K2NbCl6 (potassium hexachloroniobate(IV)) in P-3m1, trigonal, (10-10) slab, film thickness 11.9 Å by GGA-PBEsol -> E_vac − E_F 3.61 eV
AuAg2In in P-3m1, (10-10) surface, 13.1 Å film by r2SCAN meta-GGA -> E_vac − E_F 4.26 eV
Ce2Pd2In(100) slab in P4/mbm, tetragonal, film thickness 3.8 Å by PBEsol+SOC -> E_vac − E_F 2.73 eV
MgFeRhPt(110) slab in F-43m, cubic, film thickness 8.6 Å by HISS (remark: doubtful: the cells may be in different spin or electronic states, so their differences needn't come from the stated change) -> E_vac − E_F 4.14 eV
VCrMnGe(110) slab in F-43m, cubic, film thickness 4.1 Å by r2SCAN meta-GGA (remark: doubtful) -> E_vac − E_F 4.37 eV
ScZr4N5, (110) film, about 10 Å thick ({210} on the underlying cubic axes), with P for the outermost N by r2SCAN meta-GGA -> E_vac − E_F 4.36 eV
TaNbSi, (110) film, about 9 Å thick ({112} on the underlying tetragonal axes) by HSE06 hybrid DFT -> E_vac − E_F 3.93 eV
BaSrRhO3 in C2/m, (100) surface, 6.5 Å film by GGA-PBEsol -> E_vac − E_F 2.25 eV
AgZnGa(11-20) slab in P3m1, trigonal, film thickness 7.3 Å by HSE06 hybrid DFT -> E_vac − E_F 3.87 eV
Mg2Si in Fm-3m, (311) surface, 11.4 Å film by GGA-PBEsol -> E_vac − E_F 3.65 eV
Sc5RuAu4 in P4/mmm, (101) surface, 12.9 Å film by HSE06 hybrid DFT -> E_vac − E_F 3.62 eV
InAlSb2(010) slab in Cm, monoclinic, film thickness 8.4 Å by GGA-PBEsol -> E_vac − E_F 4.37 eV
W5Ag2(110) slab in C2/m, monoclinic, film thickness 13.1 Å by r2SCAN+SOC -> E_vac − E_F 4.57 eV
SrPdP(11-20) slab in P-6m2, hexagonal, film thickness 10.2 Å by DFT-LDA -> E_vac − E_F 3.77 eV
MnFeNi2 in R3m, (11-20) surface, 7.3 Å film by optPBE-vdW (remark: doubtful) -> E_vac − E_F 4.47 eV
NbRh5In4 in P4/mmm, (110) surface, 8.6 Å film by r2SCAN meta-GGA -> E_vac − E_F 4.52 eV